First-principles data

InScZn [No. 186] by MACE-MPA-0 (machine-learned potential) → lowest ω_opt(Γ) (< 0 if imaginary) 80.07 cm^-1
TaNbW2 [P4/mmm] by PBEsol → lowest ω_opt(Γ) (< 0 if imaginary) 117.9 cm^-1
Au4MgTi [No. 65] by PBEsol → lowest ω_opt(Γ) (< 0 if imaginary) 28.68 cm^-1
AgAu2GeSr [No. 44] by PET-OMAD-S (machine-learned potential) → lowest ω_opt(Γ) (< 0 if imaginary) 38.11 cm^-1
scandium(III) telluride [No. 11] by SevenNet-l3i5 (machine-learned potential) → lowest ω_opt(Γ) (< 0 if imaginary) 44.45 cm^-1
AgPd2Sc2 [No. 127] by PBEsol → lowest ω_opt(Γ) (< 0 if imaginary) 64.26 cm^-1
F6PdRu [No. 148] by r2SCAN → lowest ω_opt(Γ) (< 0 if imaginary) -895.4 cm^-1
IrMn5 [No. 189] by PBEsol → lowest ω_opt(Γ) (< 0 if imaginary) 173.6 cm^-1